DFT results

We ran HSEsol on a (110) film of ThAu2In (about 12 Å thick, with Hg for the outermost Au) and found that its workfunction is 4.05 eV.
When a substitutional oxygen impurity at the nitrogen site (site 1 of 3) in trigonal Nb3WCN3 (P3m1) (1/12 substitution) is calculated with DFT-LDA, the density of states within about 0.4 eV of the Fermi energy is 0.127 states/eV per atom.
When the (010) surface of InAlSe2 (Cc) (13.0 Å film) is calculated with BEEF-vdW, the ionization energy is 5.15 eV.
We ran r2SCAN meta-GGA on Ag substituting for Ni in RhNi2Al3 (P4/mmm) (1 in 8) and found that its ΔE$_{sub}$ is 1.70 eV.
When Zn$_2$AlIn$_3$Si$_2$N$_8$ (C2, monoclinic) is calculated with SevenNet-0+D3(BJ) (machine-learned potential), the compression modulus is 171 GPa.
We ran PET-OMat-S (machine-learned potential) on substitutional cobalt on the rhodium site (Co$_\text{Rh}$) in a sheet of RhAlCl$_6$ (1 out of 4) and found that its ΔE$_{sub}$ is 0.14 eV.
When substitutional silver on the platinum site (Ag$_\text{Pt}$) (next to 4 Al and 8 Pt) in ScPt$_6$Al (P4/mmm, tetragonal) (1 out of 24) is calculated with DFT (PBEsol), the density of states within about 0.4 eV of the Fermi energy is 0.524 states/eV per atom.
We ran HSE06 hybrid DFT on substitutional gold on the mercury site (Au$_\text{Hg}$) in Na$_3$HgF$_6$ (R3, rhombohedral) (1 out of 4) (remark: doubtful: the average over energy may be far from the value at the Fermi level itself, and can even change the other way) and found that its density of states within about 0.4 eV of the Fermi energy is 0.335 states/eV per atom.